Computed values

Chevrel-phase AgMo₆S₈, DFT-r2SCAN optimised crystal structure; PBEsol + Boltzmann transport with a constant mean free path (remark: not checked against measurements); Δρ_⊥/ρ_0 (orbital, averaged over three axes, Bλ = 100 T·nm): 2.4 %; Δρ_⊥/ρ_0 (orbital, averaged over three axes, Bλ = 1000 T·nm): 48 %; longitudinal orbital MR (three-axis average, field × mean free path = 100 T nm): 1.5 %; longitudinal orbital MR (three-axis average, field × mean free path = 1000 T nm): 26 %
ZnSe in F-43m, coherent twin boundary on (111), a rotation twin, under 2% tensile biaxial strain in the plane, repeated every 36 Å; HSE06 on r2SCAN geometries (remark: not checked against measurements; a shift away from the gap comes only from the repetition); theoretical BGN: -0.012 eV; VBM shift relative to the perfect crystal: -0.005 eV; E_CBM − E_CBM(perfect crystal): 0.007 eV
pristine Co(0001), surface Co atom (bonded to H and 9 Co; level with the adsorbate-free surface's top heavy atom; one of 4 alike) beside reacted SiH3(NiPr2) (split into C6H15NSi (on Co) and 2 × H (on Co)), θ = 1.19 nm⁻²; RPBE ΔSCF on r2SCAN+rVV10 geometries (remark: its lab check passed, but had no case like this; other products may be lower; about the mean of a spin-split line); Co 2p3/2 BE shift from the substrate signal: -0.10 eV
the gas-phase ion-pair formation e⁻ + SiH2MeCl → SiH2Me⁺ + Cl⁻ + e⁻; r2SCAN-D4//ωB97X-D3(BJ) (remark: not checked against measurements); thermochemical reaction threshold ΔE(0 K): 8.63 eV
gas-phase reaction CH2CHCHCCCH2 → CH2CCCHCCH + H2; r2SCAN-D4//PBE0-D3(BJ) (remark: not checked against measurements); enthalpy change for the reaction at 298 K: 197.7 kJ/mol
gas-phase electron-impact dissociative ionization e + B(OH)₃ → B(OH)₂⁺ + OH + 2e; B2GP-PLYP-D3(BJ)//ωB97X-D3(BJ) (remark: not checked against measurements); thermochemical reaction threshold ΔE(0 K): 12.98 eV
monoclinic HfZrO₄ in Pc, complex formed by an interstitial hydrogen atom and an interstitial hydrogen atom (Hᵢ–Hᵢ), polar orthorhombic phase, Hf and Zr in alternate (001) planes, charge -1, spin 1/2, about C1 symmetry, nucleus: Hf with 7 O at 2.06 to 2.24 Å, 6.36 Å from the atom with the most spin, mean of 2 alike; r2SCAN on HSE06 geometries (remark: hardly checked against measurements for such a metal; this charge is never the stable one; the isotropic part lacks core polarization); Hf-177 isotropic HFCC: 16.3 MHz; ¹⁷⁷Hf dipolar HFC A_dip (A∥ = A_iso + 2A_dip): 0.44 MHz
the second transition state in the aqueous cleavage of the Si-N bond of Si(OH)3-N(SiH3)2 (a cluster model of silicon nitride) by H2PO4⁻, 3 further explicit waters, etchant at 1 mol/L, associative path; at this point: H transfer; B3LYP-D4/C-PCM; Si–N distance to the leaving group: 1.845 angstrom; abs(ν_imag): 998 cm^-1
aqueous reaction H3PO4 + H9N3O2Si3 (SMILES O[Si]1(O)N[SiH2]N[SiH2]N1) → Si(OH)2(OP(O)(OH)2)(NHSiH2NHSiH2NH2), 1 M undissociated species in pure water, implicit solvent only; PBE0-D3(BJ)/SMD//B3LYP-D4 (remark: checked against only a few measurements); Gibbs free energy change for the reaction at 25 °C: -63.9 kJ/mol
a Si dangling bond (backed by two Si and one Ge) with added F near the interface of HfO2/SiO2 on Si0.5Ge0.5(001) strained to Si, 0.6 Å into the Si0.5Ge0.5 from interface 1, the upper (001) face of Si0.5Ge0.5 against SiO2; hybrid DFT (HSE06) (remark: one site in one model; the site was built around H, so may be tight; a lower structure may be missing; not checked against measurements); binding energy (positive if bound) relative to interstitial F 6.6 Å into the Si0.5Ge0.5 (Fermi level at the VBM of Si0.5Ge0.5): 2.79 eV; binding energy (positive if bound) relative to interstitial F 6.6 Å into the Si0.5Ge0.5 (Fermi level at mid-gap of Si0.5Ge0.5): 3.03 eV; binding energy (positive if bound) relative to interstitial F 6.6 Å into the Si0.5Ge0.5 (Fermi level at the CBM of Si0.5Ge0.5): 2.30 eV
a parallel bilayer of PtS2 in AbC BcA stacking, sites lettered from the bottom, anions in capitals; optB86b-vdW (remark: not checked against measurements); rigid-layer shear (C) mode frequency: 13.9 cm^-1; out-of-plane rigid-layer mode frequency: 30.3 cm^-1
cation-deficient wurtzite Al₀.₇₅Sc₀.₂₅N with 2.08% of cation sites vacant to compensate O on 6.25% of anion sites, (0001) film, +3% biaxial strain, one Al₃₅Sc₁₂N₄₅O₃ SQS; r2SCAN+rVV10; mean Born effective charge of oxygen at right angles to the c axis: -2.07 e; Z*_33(O), mean, with axis 3 along c: -2.91 e